Simulation summary

formula & system & method & remark & result \\
\hline
amorphous InGaZnO4 & O atom (bonded to 2 In and 1 Ga; 3.65 Å from the defect) at an O vacancy holding two H (charge +2; as one H on metal and a hydroxyl; the missing O was bonded to 2 In and 1 Zn; nearest metals In at 2.0 Å, In at 2.3 Å, Zn at 2.7 Å, Ga at 3.4 Å and Ga at 3.6 Å) & LAK on r²SCAN geometries & such values missed their lab check; a learned potential made the glass; the structure isn't a minimum in HSE06 & ¹⁷O quadrupolar coupling constant C_Q 5.99 MHz \\
non-crystalline In-Ga oxide of metal composition In:Ga = 3:1 & O atom (bonded to 4 In; 2.63 Å from the defect) at an O vacancy holding one H (charge -1; as H on metal; the missing O was bonded to 3 In and 1 Ga; nearest metals In at 2.0 Å, Ga at 2.1 Å, In at 2.5 Å, In at 3.3 Å and In at 3.6 Å) & HSE06 on r²SCAN geometries & such values missed their lab check; a learned potential made the glass; it may ionize in a larger cell; metals trap two of the electrons, and in HSE06 such forms are almost never as stable as charge +1; includes a lasting rearrangement of the glass & ¹⁷O quadrupolar coupling constant C_Q -2.29 MHz \\
amorphous multicomponent oxide with In, Ga and Zn cations in a mole ratio of 1:4:1 & O atom (bonded to 2 Ga and 1 Zn at 1.84 to 1.96 Å), quenched structure 1, no defects & r2SCAN & such values missed their lab check; a learned potential made the glass & ¹⁷O quadrupolar coupling constant C_Q 6.57 MHz; EFG tensor asymmetry 0.60 \\
amorphous multicomponent oxide with In, Ga and Zn cations in a mole ratio of 4:2:3 & O atom (bonded to 1 In, 1 Ga and 1 Zn; 3.57 Å from the defect) at interstitial H (charge -1; as a hydroxyl; nearest metals Ga at 2.3 Å, Zn at 2.5 Å, Zn at 2.5 Å, Zn at 2.5 Å and Ga at 2.6 Å) & HSE06 on r²SCAN geometries & such values missed their lab check; a learned potential made the glass; it may ionize in a larger cell; metals trap two of the electrons, and in HSE06 such forms are almost never as stable as charge +1 & ¹⁷O quadrupolar coupling constant C_Q 5.91 MHz \\
amorphous multicomponent oxide with In, Ga and Zn cations in a mole ratio of 4:1:1 & O atom (bonded to 3 In and 1 Ga; 3.04 Å from the defect) at interstitial H (charge -1; as a hydroxyl; nearest metals Zn at 2.5 Å, In at 2.8 Å, In at 2.8 Å, Ga at 3.0 Å and Ga at 3.1 Å) & r2SCAN & such values missed their lab check; a learned potential made the glass; it may ionize in a larger cell; metals trap two of the electrons, and in HSE06 such forms are almost never as stable as charge +1 & ¹⁷O quadrupolar coupling constant C_Q -2.02 MHz; EFG tensor asymmetry 0.23 \\
amorphous multicomponent oxide with In, Ga and Zn cations in a mole ratio of 1:3:2 & O atom (bonded to 1 Ga and 2 Zn; 3.00 Å from the defect) at an O vacancy holding two H (charge 0; as two H on metals; the missing O was bonded to 2 In and 1 Ga; nearest metals In at 1.8 Å, Ga at 1.8 Å, In at 2.3 Å, Ga at 3.1 Å and Ga at 3.2 Å) & r2SCAN & such values missed their lab check; a learned potential made the glass & ¹⁷O quadrupolar coupling constant C_Q 4.60 MHz; EFG tensor asymmetry 0.23 \\
amorphous multicomponent oxide with In, Ga and Zn cations in a mole ratio of 3:1:2 & O atom (bonded to 4 In; 3.30 Å from the defect) at interstitial H (charge +1; as a hydroxyl; nearest metals Zn at 2.3 Å, Zn at 2.5 Å, Zn at 2.5 Å, In at 2.6 Å and In at 2.7 Å) & r2SCAN & such values missed their lab check; a learned potential made the glass; the sign means little, as η is near 1 & ¹⁷O quadrupolar coupling constant C_Q 0.85 MHz; EFG tensor asymmetry 0.96 \\
amorphous Ga2O3 & O atom (bonded to 3 Ga; 4.00 Å from the defect) at an O vacancy holding two H (charge +2; as one H on metal and a hydroxyl; the missing O was bonded to 4 Ga; nearest metals Ga at 1.8 Å, Ga at 2.1 Å, Ga at 2.2 Å, Ga at 2.4 Å and Ga at 3.3 Å) & LAK on r²SCAN geometries & such values missed their lab check; a learned potential made the glass & ¹⁷O quadrupolar coupling constant C_Q 5.51 MHz \\
amorphous multicomponent oxide with In, Ga and Zn cations in a mole ratio of 2:3:1 & O atom (bonded to 3 In; 3.07 Å from the defect) at an O vacancy holding one H (charge -1; as H on metal; the missing O was bonded to 1 In and 2 Ga; nearest metals Ga at 1.6 Å, Ga at 2.2 Å, In at 2.5 Å, Ga at 2.7 Å and Ga at 3.5 Å) & r2SCAN & such values missed their lab check; a learned potential made the glass; it may ionize in a larger cell; metals trap two of the electrons, and in HSE06 such forms are almost never as stable as charge +1 & ¹⁷O quadrupolar coupling constant C_Q 3.02 MHz; EFG tensor asymmetry 0.31 \\
amorphous In-Ga-Zn oxide (In:Ga:Zn = 2:1:1) & O atom (bonded to 1 Ga and 2 Zn; to 1 In, 2 Ga and 1 Zn without the defect; 3.10 Å from the defect) at interstitial H (charge +1; as a hydroxyl; nearest metals Zn at 2.4 Å, In at 2.6 Å, Zn at 2.6 Å, Ga at 2.7 Å and In at 2.8 Å) & HSE06 on r²SCAN geometries & such values missed their lab check; a learned potential made the glass; includes a lasting rearrangement of the glass & ¹⁷O quadrupolar coupling constant C_Q 4.52 MHz \\
amorphous multicomponent oxide with In, Ga and Zn cations in a mole ratio of 1:1:2 & O atom (bonded to 2 In and 2 Ga at 1.85 to 2.23 Å), quenched structure 6, no defects & HSE06 on r²SCAN geometries & such values missed their lab check; a learned potential made the glass & ¹⁷O quadrupolar coupling constant C_Q -1.25 MHz \\
non-crystalline In-Ga oxide of metal composition In:Ga = 1:1 & O atom (of a hydroxyl; neighbours Ga at 1.88 Å (which has 4 O), Ga at 1.96 Å (6 O); H at 1.002 Å; 1.0 Å from the defect) at interstitial H (charge -1; as a hydroxyl; nearest metals Ga at 2.4 Å, Ga at 2.4 Å, Ga at 2.6 Å, In at 2.9 Å and In at 3.1 Å) & LAK on r²SCAN geometries & such values missed their lab check; a learned potential made the glass; it may ionize in a larger cell; metals trap two of the electrons, and in HSE06 such forms are almost never as stable as charge +1; includes a lasting rearrangement of the glass & ¹⁷O quadrupolar coupling constant C_Q 5.06 MHz; EFG tensor asymmetry 0.69 \\